Simulation summary

Compound & Space group & Functional & Volume [Å³/atom] \\
\hline
LaZr2Ru2 & I4/mmm & DFT-PBEsol & 21.9 \\